Calculated properties

Crystal  Space group  Theory  Result
Sr2C2At  No. 15  r2SCAN+rVV10  resistivity times mean free path along worst axis 62.0 ×10⁻¹⁶ Ω m²
cubic Rb2KCrF6  -  r2SCAN+U  mean spins with what they induce (Cr) 3 μB